Simulation summary

With r2SCAN, we obtain for Al substituting for Rh at the Σ5 (310)[001] symmetric tilt grain boundary in CsCl-type RhAl (one antisite atom per 0.84 nm²) (remark: not checked against measurements) a segregation energy from a substitutional site in bulk RhAl (negative if bound) (most stable site) of -2.02 eV.